substitutional Al on an In site with added H near the amorphous Al2O3/amorphous In3GaZn2O8 interface, 0.1 Å into the amorphous Al2O3 from interface 1 by TASK (remark: one site in one model; one charge is only metastable; the glass itself may hold the carrier; includes a wider rearrangement of the stack; its depth differs with its charge; the same calculation in HSE06 missed its lab check) -> (+3/+1) charge transition level above the a-In3GaZn2O8 VBM -0.58 eV, (+2/+1) charge transition level above the a-In3GaZn2O8 VBM -0.93 eV